DFT results

Task: estimate the PBE0 result for F on O's site next to a vacancy of Hf in HfO2 (Pca21) (remark: the host may rearrange around F_O–v_Hf(0); F_O–v_Hf can rearrange into a lower defect).
Answer: ε(0/−1) − Ev 2.11 eV